Calculated properties

Q: What does r²SCAN+rVV10 give for Sc$_{2}$Sn$_{3}$N$_{4}$ (No. 11)?
A: The volume per atom is 15.1 Å³/atom.